Simulation summary

At the DFT (PBEsol) level, Sn2SSe(11-20) (R-3m, rhombohedral) (film thickness 6.2 Å) shows a work function of 4.17 eV. At the r2SCAN meta-GGA level, ε-AuSn2(100) (film thickness 6.9 Å) shows a work function of 4.14 eV. According to DFT (PBE), Hf3C2N(100) (C2/m, monoclinic) (film thickness 20.5 Å) has a work function of 2.82 eV. According to PBE+D3(BJ), a two-dimensional (2D) nanosheet of ZrMoS4 (Pmmn, orthorhombic) (2 layers thick) has a work function of 6.17 eV. At the DFT (PBEsol) level, the (11-20) surface of MoTiC2 (P-6m2) (5.4 Å film) (remark: doubtful: the cells may differ in a second way, such as a distortion that only some of them made, so their differences needn't come from the stated change) shows a work function of 4.37 eV. According to DFT (PBEsol), the (11-20) surface of Mg2NiZnSn2 (R3m) (6.5 Å film) has a work function of 4.16 eV. At the DFT (PBE) level, H4FeO2Cl2(110) (C2/m, monoclinic) (film thickness 17.3 Å) shows a work function of 4.20 eV. According to r²SCAN+D3(BJ)-ATM+SOC, PtAgCuZn(110) (Pmm2, orthorhombic) (film thickness 11.2 Å) (remark: doubtful: the k-mesh, or the interpolation on it, may be too coarse) has a work function of 4.87 eV.